Computed values

| formula | symmetry | functional | result |
|---|---|---|---|
| Y2Pd2O5 | P42/m | r2SCAN | rms displacement along one axis at 298 K (Y) 0.074 Å; rms displacement along one axis at 298 K (Pd) 0.063 Å; rms displacement along one axis at 298 K (O) 0.080 Å |
| SrAg$_2$Ge$_2$ | I4/mmm | r2SCAN | rms displacement along one axis at 298 K (Sr) 0.098 Å; rms displacement along one axis at 298 K (Ag) 0.115 Å; rms displacement along one axis at 298 K (Ge) 0.099 Å |
| C15 CaRh$_2$ | - | r2SCAN | rms displacement along one axis at 298 K (Ca) 0.088 Å; rms displacement along one axis at 298 K (Rh) 0.080 Å |
| Ho$_2$S$_3$ | Pnma | r2SCAN | rms displacement along one axis at 298 K (Ho) 0.078 Å; rms displacement along one axis at 298 K (S) 0.081 Å |
| orthorhombic Eu$_2$TiO$_5$ | - | r2SCAN | rms displacement along one axis at 298 K (Eu) 0.067 Å; rms displacement along one axis at 298 K (Ti) 0.064 Å; rms displacement along one axis at 298 K (O) 0.085 Å |
| CaZnGeO$_4$ | Cmcm | r2SCAN | rms displacement along one axis at 298 K (Ca) 0.081 Å; rms displacement along one axis at 298 K (Zn) 0.095 Å; rms displacement along one axis at 298 K (Ge) 0.072 Å; rms displacement along one axis at 298 K (O) 0.089 Å |
| BaCoO$_2$ | P3$_1$21 | r2SCAN+U | rms displacement along one axis at 298 K (Ba) 0.100 Å; rms displacement along one axis at 298 K (Co) 0.088 Å; rms displacement along one axis at 298 K (O) 0.113 Å |
| Cs2PdSb2 | Cmcm | r2SCAN+rVV10 | rms displacement along one axis at 298 K (Cs) 0.184 Å; rms displacement along one axis at 298 K (Pd) 0.174 Å; rms displacement along one axis at 298 K (Sb) 0.165 Å |
| α-Co$_2$P$_2$O$_7$ | - | r2SCAN+U | rms displacement along one axis at 298 K (Co) 0.078 Å; rms displacement along one axis at 298 K (P) 0.066 Å; rms displacement along one axis at 298 K (O) 0.090 Å |
| Ba$_3$MgSb$_2$O$_9$ | P$\bar{3}$m1 | r2SCAN | rms displacement along one axis at 298 K (Ba) 0.071 Å; rms displacement along one axis at 298 K (Mg) 0.073 Å; rms displacement along one axis at 298 K (Sb) 0.051 Å; rms displacement along one axis at 298 K (O) 0.084 Å |
| ZnMnSn$_2$O$_6$ | R3 | r2SCAN+U | rms displacement along one axis at 298 K (Zn) 0.085 Å; rms displacement along one axis at 298 K (Mn) 0.079 Å; rms displacement along one axis at 298 K (Sn) 0.064 Å; rms displacement along one axis at 298 K (O) 0.078 Å |
| Nb$_6$Zn$_7$ | R$\bar{3}$m | r2SCAN | rms displacement along one axis at 298 K (Nb) 0.062 Å; rms displacement along one axis at 298 K (Zn) 0.071 Å |
| AgInSnSe4 | I-4 | r2SCAN+rVV10 | rms displacement along one axis at 298 K (Ag) 0.167 Å; rms displacement along one axis at 298 K (In) 0.128 Å; rms displacement along one axis at 298 K (Sn) 0.114 Å; rms displacement along one axis at 298 K (Se) 0.126 Å |
| AuAlS$_2$ | P6$_3$/mmc | r2SCAN | rms displacement along one axis at 298 K (Au) 0.123 Å; rms displacement along one axis at 298 K (Al) 0.087 Å; rms displacement along one axis at 298 K (S) 0.081 Å |
| MgFe(CO$_3$)$_2$ | P$\bar{1}$ | r2SCAN+U | rms displacement along one axis at 298 K (Mg) 0.078 Å; rms displacement along one axis at 298 K (Fe) 0.076 Å; rms displacement along one axis at 298 K (C) 0.073 Å; rms displacement along one axis at 298 K (O) 0.085 Å |
| Sr$_2$Pd$_2$Al | Fdd2 | r2SCAN | rms displacement along one axis at 298 K (Sr) 0.112 Å; rms displacement along one axis at 298 K (Pd) 0.112 Å; rms displacement along one axis at 298 K (Al) 0.105 Å |